Simulation summary

Q: What does PBEsol give for Ga3In2N4Sb in Imm2?
A: The near-Fermi-level density of states (DOS, window half-width ≈ 0.2 eV) is 0.134 states/eV per atom.

Q: What does MS0 give for intermetallic Mg3Sc3Zn2Al in P-62m (at the lattice parameters of Mg3Y3Zn2Al)?
A: The near-Fermi-level density of states (DOS, window half-width ≈ 0.2 eV) is 0.586 states/eV per atom.